Simulation summary

Ca3SnO5 (P2_1/c, no. 14), NM calculation by r2SCAN meta-GGA => V/N 13.4 Å3/atom
LaCr3 (R-3m, no. 166) by r2SCAN meta-GGA => V/N 20.8 Å3/atom